SnGeRhVTe6, two-dimensional (2D) nanosheet
functional: DFT (PBE)
net magnetic moment μ: 0.2 μB/atom